Simulation summary

Within MVS, Hg substituting for Zn (6-fold site) in TaZn2 in P63/mmc (1 in 24) is found to have an electronic DOS in a window of about ±0.4 eV centered on the Fermi energy of 0.505 states/eV per atom. Li₂UBr₆ in P3̄1c, no. 163 was studied in rVV10 (remark: not the ground state), where its total magnetic moment per atom equals 0.22 μ_B/atom. The (101̄0) surface of Sr₂LaAg₆ in P6/mmm, no. 191 (7.1 Å thick) was studied in DFT (r2SCAN), where its surface formation energy equals 0.80 J/m^2. Cs2PdH2 in I4/mmm was studied in hybrid DFT (HSE06), where its single-crystal elastic constant C44 equals 1.01 GPa and its ν_VRH equals 0.347. Mg₂GaSbN₄ in Pmn2₁, no. 31 was studied in optB88-vdW, where its theoretical widest gap in the density of states around EF equals 1.440 eV and its theoretical occupied-unoccupied gap equals 1.440 eV. The (100) surface of MgPt₂In in I4/mmm, no. 139 (6.2 Å thick) was studied in HISS, where its theoretical energy band gap equals 0.00 eV. Zirconium on the scandium site in Sc₂NO in R3̄m, no. 166 (1 in every 26 substituted) was studied in PET-OMAD-S (machine-learned potential), where its ΔE_sub equals 0.69 eV. Within DFT-PBEsol, potassium on the calcium site in pyrochlore Ca₂Nb₂O₇ (1 in every 8 substituted) is found to have a ΔE_sub of 4.58 eV.